compound & symmetry & theory & calculated minimum direct band gap [eV] \\
\hline
GeSiC$_{2}$ & R3m, no. 160 & MS2 & 2.269 \\